Computed values

PdHF₆ [C2/m, monoclinic]; SG4; calculated band gap E_g: 0.0 eV
FeCo₂Ga₃ [P4/mmm, tetragonal], +1% equibiaxial strain in (001); MVS (remark: doubtful: the cells may be in different spin or electronic states, so their differences needn't come from the stated change); magnetic moment: 0.5 μB per atom